Simulation summary

Formula	Space group	Method	E − E(R3m) [meV atom⁻¹]
6H-SiC	P63mc	DFT (PBEsol)	-0.27